First-principles data

Calculations on an O atom (bonded to 3 Ga at 1.84 to 1.91 Å) (the lower in coupling of 2 such) in amorphous Ga2O3 (a-Ga2O3) (pristine, quenched model 1) with r2SCAN with semicore states (remark: such values missed their lab check; a learned potential made the glass) yield an electric quadrupole coupling constant C_Q of the O-17 nucleus of 4.58 MHz.
With DFT (r2SCAN), we obtain for Al at the Σ19 (331)[1-10] symmetric tilt grain boundary in fcc Cu (substituting for Cu 1.8 Å from the boundary plane, one solute atom per 1.11 nm²) (remark: this method missed its lab check) an impurity segregation energy with respect to the substitutional position in bulk Cu (negative = attractive) of 0.01 eV.
Calculations on vacancy-mediated vanadium diffusion on the titanium sublattice in C54-titanium disilicide (path: the lowest for long-range travel along one line) with RPBE (remark: not checked against measurements) yield an E_mig of 4.00 eV.
Calculations on the gas-phase dissociative ionization e⁻ + RhF(CO)3 → Rh(CO)3 + F⁺ + 2 e⁻ with B2GP-PLYP-D3(BJ)//ωB97X-D3(BJ) (remark: not checked against measurements) yield a thermochemical onset at 0 K of 21.56 eV.
With rev-vdW-DF2, we obtain for Au_Se defect in a free-standing InSe monolayer a most stable charge state for E_F at midgap of 1 e.
Calculations on a vacant silicon site (Va_Si) in β-silicon nitride (net magnetization 1 μB (q = -3), 0 μB (q = -4)) with DFT (r2SCAN) (remark: an unsure charge correction; such energies were too low in their lab check) yield a vertical emission energy for radiative capture of an electron by the defect in charge state -3 of 1.38 eV, a Franck-Condon photoionization energy for electron release from charge -4 of 2.84 eV, a vertical emission energy for recombination of a valence band hole with the defect in charge state -4 of 2.15 eV and a vertical hole photoionization energy of the defect in charge state -3 of 3.60 eV.
With r2SCAN+rVV10, we obtain for a full inhibitor layer of trimethoxy(propyl)silane (bound by Si(nPr)(OMe)3 → SiC5H13O2* + CH2O* + ½ H2) on clean (110) surface of tungsten (1.48 nm² slab cell, inhibitor loading 2.0 molecules/nm²) an average Si-W bond length to the surface of 2.51 angstrom, an average O-W bond length to the surface of 2.21 angstrom, a mean q_B of the largest adsorbed fragment of each molecule of -0.49 e and a Δμ_z of the cell relative to the uninhibited surface, with z along the outward normal and positive meaning positive end outward of 1.70 e Å.
With PBE0-D3(BJ)//ωB97X-D3(BJ), we obtain for the gas-phase ion-pair formation e⁻ + Ge(OH)(OtBu) → Ge(OH)⁺ + OtBu⁻ + e⁻ (remark: not checked against measurements) a thermochemical onset at 0 K of 9.13 eV.
With r2SCAN on HSE06 geometries, we obtain for C on O's site in monoclinic ZrO2 (P21/c) (charge +3, spin 1/2, on the O site with 3 Zr at a mean 2.09 Å, about C1 symmetry, nucleus: Zr with 6 O at 2.03 to 2.32 Å and 1 C at 2.48 Å, 2.48 Å from the atom with the most spin) (remark: the isotropic part lacks core polarization; in a test radical the isotropic part was over 25% off the all-electron value) a Zr-91 spin-dipolar hyperfine constant A_dip (A∥ = A_iso + 2A_dip) of -7.25 MHz.
Calculations on the transition state for the gas-phase reaction of Si(CH3)3(OCH3) with SiH3NHSiH3 to give Si(CH3)3(N(SiH3)2) and CH3OH (singlet path; second reactant: a molecular model of an imide bridge; surface modeled: silicon nitride) with ωB97X-D3(BJ) yield a length of the forming H–O bond of 1.31 angstrom and a BO_Mayer(H–O) of the forming bond of 0.35.
With DFT (r2SCAN), we obtain for an O atom (bonded to 2 Ga and 1 Zn; 3.54 Å from the defect) at interstitial H (charge -1; as a hydroxyl; nearest metals Zn at 2.5 Å, In at 2.8 Å, Ga at 2.9 Å, In at 2.9 Å and Ga at 3.5 Å) in amorphous InGaZnO4 of low density (4.75 g/cm³) (remark: such values missed their lab check; a learned potential made the glass; it may ionize in a larger cell; metals trap two of the electrons, and in HSE06 such forms are almost never as stable as charge +1; includes a lasting rearrangement of the glass) an electric quadrupole coupling constant C_Q of the O-17 nucleus of 5.91 MHz and an EFG tensor asymmetry of 0.39.
With PW6B95-D3(BJ)//ωB97X-D3(BJ), we obtain for the gas-phase reaction Al(CH3CH(CH3)O)(CH3)2 + SiF(OH)(OSiH3)2 → Al(OSiF(OSiH3)2)(CH3CH(CH3)O)(CH3) + CH4 (second reactant: a molecular model of a silanol beside a fluoride; surface modeled: silica) (remark: not checked against measurements) an enthalpy barrier at 298 K with respect to the free reactants on the singlet potential energy surface of -46.0 kJ mol⁻¹.